Calculated properties

## I2Zn [P1]
r²SCAN+rVV10 results
total magnetic moment per atom: 0.0 Bohr magnetons per atom

## GaIMgO6 [P4_2nm]
HSE06 results
calculated energy band gap: 3.0 eV

## eta-AuSn4 [Ccce], (110) surface
r2SCAN results
remark: perhaps lowered by a distortion
surface energy γ: 0.4 J/m²

## Ir2Mo3O12 [Ia-3d]
r²SCAN+U results
calculated minimum vertical gap between the valence and conduction bands: 1.71 eV

## Ru3IrZnGa3 [R-3m]
r2SCAN results
site magnetic moment (max.): 0.37 μB
magnetisation μ_0M: 0.13 T
modulus of the electron spin polarization P(E_F): 36 %
lowest energy among non-FM spin configurations, referenced to FM: 10 meV per magnetic atom

## Al16Br11I13P8 [P1]
PBE0 results
cell volume per atom: 31 A^3/atom

## Ag3Ge2Si3P6 [I-43m], (321) surface
r2SCAN results
remark: may be polar
surface energy γ: 1.1 J/m²

## SnZr2 [P6_3/mmc]
r2SCAN results
crystal density: 7.55 g/cm³
E_compound − E_competing phases: 30 meV per atom
cohesive energy of the solid: 5.41 eV/atom
density of states at the Fermi level: 0.24 per eV per atom

## Hf2O6Zr [Pbcn], (010) surface, against: GaN
band alignment (HSE06, as a correction to r²SCAN) results
lower of the electron and hole barriers from GaN (HSE06, most stable facet): 1.08 eV

## Be4Se5Zn [P2_1], (001) surface
r²SCAN+rVV10 results
surface energy γ: 0.6 J/m²

## Pr8RhV4O20(AsO4)3 [I-42m]
HSE06 results
remark: 4f levels left out
calculated energy band gap: 2.3 eV

## Al2InNaSe4 [I422]
HSE06 results
calculated minimum vertical gap between the valence and conduction bands: 2.23 eV

## GeHfNa2O5 [Cmc2_1]
a fit to the RPA's screening (on r²SCAN's bands) results
inverse screening length: 1.34 Å⁻¹

## Zr10Sn3Ge4 [P31m], no spin
r2SCAN results
bulk modulus B: 122 GPa

## Zr3GeO8 [I-42m]
DD-r²SCANH with spin-orbit coupling results
DD-r²SCANH direct–fundamental gap difference E_g,dir − E_g: 0.19 eV

## AgCuNb [P-6m2]
r2SCAN results
crystal density: 9.53 g/cm³
E_compound − E_competing phases: 186 meV per atom
cohesive energy of the solid: 4.21 eV/atom
density of states at the Fermi level: 0.26 per eV per atom